First-principles data

Compound  System  Method  Remark  Log10 of the forward rate constant in s⁻¹ (200 °C, per site at unit coverages)  Log10 of the forward rate constant in s⁻¹ (300 °C, per site at unit coverages)  Log10 of the forward rate constant in s⁻¹ (400 °C, per site at unit coverages)
the reaction Rh(MeCp)(chd)* + H* → Rh(chd)* + MeCpH* on Rh(211)  MeCpH: 1-methylcyclopentadiene, chd: 1,3-cyclohexadiene  harmonic transition-state theory on r2SCAN+rVV10//rev-vdW-DF2  the same calculation in rev-vdW-DF2 missed its lab check on barriers; an adsorbate's ring lies on the surface, and has nearly left its metal; the saddle is only one stage's, and another may be higher; a lower path, on which other bonds change too, may exist; DFT didn't follow the whole path; the slab's lower magnetic state isn't used  1.0  3.1  4.6